{"formula": "ordered Zr₀.₇₅Hf₀.₂₅O₂", "sg": "I4̄2m", "xc": "PBE", "remark": "doubtful: it includes the strain energy of another functional's geometry", "ΔHf [eV atom⁻¹]": -3.43}
{"formula": "ZrSnSe4", "case": "sheet, on the lattice of TiSnSe4", "xc": "PBEsol", "mean nearest-neighbour distance [Å]": 2.663, "z_max − z_min of the atomic positions [Å]": 3.297, "mean distance between the zirconium site and the 6 closest atoms [Å]": 2.663}
{"formula": "AsGa₅InSb₅", "sg": "Pmm2", "xc": "PET-OMat-S (machine-learned potential)", "ΔHf [eV atom⁻¹]": -0.15}
{"formula": "molybdenum gallium telluride Mo₄GaTe₈", "sg": "F4̄3m", "xc": "PBEsol", "largest atomic spin magnetic moment [Bohr magnetons]": 0.179}
{"formula": "lanthanum scandium aluminum oxide LaScAl₂O₆", "sg": "R32", "xc": "SCAN", "theoretical band gap [eV]": 4.21}
{"formula": "cobalt platinum nickel silicide Co₂PtNiSi₄", "sg": "Pm", "xc": "PET-OMat-S (machine-learned potential)", "average volume per atom [A^3/atom]": 12.8}
{"formula": "LiVO2", "sg": "R-3m", "case": "-3% uniaxial strain along [0001], other dimensions held", "xc": "PBEsol", "mean nearest-neighbour distance [Å]": 1.992, "minimum first-shell coordination distance d_min of V [Å]": 1.984, "maximum distance from V to its first-shell neighbors [Å]": 1.984}
{"formula": "lead tin oxide PbSnO₂", "sg": "P4mm", "case": "+1.5% [110] uniaxial strain", "xc": "LDA", "average volume per atom [A^3/atom]": 18.1}